formula & system & method & remark & result \\
\hline
hydroxylated monoclinic-HfO$_{2}$(-111) carrying 2.3 terminal and 2.3 bridging OH/nm², after 4.6/nm² substitutions of F for OH & one impact of a neutral 25 eV Ar atom, incident along the normal, on a line that passes 1.81 Å from O 0.2 Å below the top and 0.91 Å from O 1.0 Å below the top, slab at 0 K, depths below the host's highest atom, negative above it & r2SCAN molecular dynamics & one trajectory, not a mean & kinetic energy of the substrate at t = 1.2 fs 0.00 eV; kinetic energy of the substrate at t = 7.1 fs 0.00 eV; kinetic energy of the substrate at t = 13 fs 0.00 eV; kinetic energy of the substrate at t = 18.9 fs 0.02 eV; kinetic energy of the substrate at t = 24.9 fs 0.22 eV; kinetic energy of the substrate at t = 32.8 fs 3.53 eV \\
rearranged form of amorphous SiO2 with F & one impact of a neutral 5 eV O atom, incident along the normal, on a line that passes 0.56 Å from F 1.4 Å below the top and 0.92 Å from Si 2.3 Å below the top, slab at 0 K, depths below the host's highest atom, negative above it & r2SCAN molecular dynamics & the total energy wasn't well conserved; one trajectory, not a mean; a learned potential made the glass & kinetic energy of the substrate at t = 1.2 fs 0.00 eV; kinetic energy of the substrate at t = 9.3 fs 0.00 eV; kinetic energy of the substrate at t = 17.8 fs 0.14 eV; kinetic energy of the substrate at t = 32.7 fs 1.60 eV; kinetic energy of the substrate at t = 47.7 fs 1.61 eV; kinetic energy of the substrate at t = 64 fs 0.99 eV \\
F-modified Si(100) (16.9 F nm⁻² added to the bare p(2×2) buckled-dimer reconstruction) & one impact of a neutral 25 eV Ar atom, incident along the normal, aimed at a point 0.1 Å from the highest Si atom, on a line that passes 1.43 Å from F 0.7 Å above the top and 1.53 Å from F 0.7 Å above the top, slab at 0 K, depths below the host's highest atom, negative above it & r2SCAN molecular dynamics & the total energy wasn't well conserved; one trajectory, not a mean & kinetic energy of the substrate at t = 1.2 fs 0.00 eV; kinetic energy of the substrate at t = 7.1 fs 0.00 eV; kinetic energy of the substrate at t = 13 fs 0.03 eV; kinetic energy of the substrate at t = 20.4 fs 1.67 eV; kinetic energy of the substrate at t = 24.6 fs 6.52 eV; kinetic energy of the substrate at t = 50.2 fs 14.14 eV \\
TiN(111), with a full layer of O in the places of the next N & one impact of a neutral 25 eV Ar atom, incident along the normal, on a line that passes 0.46 Å from O 0.9 Å above the top and 1.34 Å from Ti at the top, slab at 0 K, depths below the host's highest atom, negative above it & r2SCAN molecular dynamics & one trajectory, not a mean & kinetic energy of the substrate at t = 68.5 fs 7.15 eV; kinetic energy of the substrate at t = 93.5 fs 7.84 eV; kinetic energy of the substrate at t = 113.1 fs 7.57 eV; kinetic energy of the substrate at t = 132.7 fs 11.22 eV; kinetic energy of the substrate at t = 151 fs 9.41 eV; kinetic energy of the substrate at t = 169.3 fs 9.38 eV \\
1L-MoS$_{2}$ & one impact of a neutral 5 eV O atom, incident along the normal, aimed at a point 0.1 Å from the highest Mo atom, on a line that passes 1.77 Å from S at the top and 1.80 Å from S at the top, slab at 0 K, depths below the host's highest atom, negative above it & r2SCAN molecular dynamics & the total energy wasn't well conserved; one trajectory, not a mean & kinetic energy of the substrate at t = 1.2 fs 0.00 eV; kinetic energy of the substrate at t = 9.2 fs 0.00 eV; kinetic energy of the substrate at t = 17.3 fs 0.00 eV; kinetic energy of the substrate at t = 25.8 fs 0.04 eV; kinetic energy of the substrate at t = 35.2 fs 0.30 eV; kinetic energy of the substrate at t = 50 fs 2.55 eV \\